cubic FeRh(110) on top of tetragonal MgF2(110) by r²SCAN+rVV10 with HSE06 band edges (remark: this method failed a lab check: a barrier's change between two metals on one substrate) -> electron barrier height 2.78 eV, hole barrier height 6.86 eV
hexagonal Zr(10-11)/cubic YSb(100) by r²SCAN+rVV10 -> work of separation 2.27 J m⁻², shortest nearest-neighbour distance across the interface 3.00 Å, work function difference (Zr minus YSb) -0.25 eV